| crystal | space group | functional | remark | incompressibility [GPa] |
|---|---|---|---|---|
| ordered LiGaSe0.5S1.5 | Cm | PET-OMAD-S (machine-learned potential) | - | 41 |
| Cd3In | R-3m | PBEsol | doubtful: it relaxed to a cell whose proportions differ from the given one's by over 8% | 59 |
| MgCd2Zn3Se6 | P31m | LDA | - | 61 |
| Lu4ScGaAl2O12 | R3 | PBEsol | - | 183 |
| LaB5C | P4mm | PBE | - | 189 |
| ordered CoSi0.25Ge0.75 | Cm | PBEsol | - | 179 |
| YSc2N3 | P-3m1 | PET-OMat-S (machine-learned potential) | - | 177 |
| ordered Mg0.8Cd0.2O | Immm | SevenNet-0 (machine-learned potential) | - | 148 |
| ordered Mg0.5Cd0.25Zn0.25O | P3m1 | SevenNet-l3i5 (machine-learned potential) | - | 109 |
| ordered MoSe0.75Te1.25 | Pm | LDA | - | 50 |
| Sn2SiGe3 | Imm2 | PET-OMAD-S (machine-learned potential) | - | 56 |
| HfTaC2 | P4/mmm | PET-OMat-S (machine-learned potential) | - | 271 |